Calculated properties

At the r2SCAN level, BaCuP2 (space group Cmcm) shows a CIE L* of 68, an a* coordinate in CIELAB color space of 6, a b* value of 6 and a colour coordinate C* (CIELAB) of 8.